Simulation summary

Crystal, Space group, Method, Remark, Mixing energy relative to FePtAs and FePtSb in the P-62m structure [meV per atom]
Fe3Pt3SbAs2, P-62m, r2SCAN, doubtful: it includes the strain energy of another functional's geometry, 1.030